Computed values

Pb2ZrTiO6 (space group P4/mmm) (at 9 GPa) was studied in r²SCAN+rVV10, where its hole conductivity effective mass (directional harmonic mean) equals 0.435 m₀.

B12GeC2 (space group Cm) was studied in GLLB-SC (remark: doubtful), where its hole conductivity effective mass (directional harmonic mean) equals 0.821 m₀.

In experiments on unstrained PbS (Fm-3m), the hole mass is 0.1 m_e. B1 lead sulphide ([001] axis strained uniaxially by +1.6%) was studied in PW91, where its hole conductivity effective mass (directional harmonic mean) equals 0.143 m₀.

Within GGA-PBE, Pb6S5Se (space group P-6m2) is found to have a hole conductivity effective mass (directional harmonic mean) of 0.260 m₀.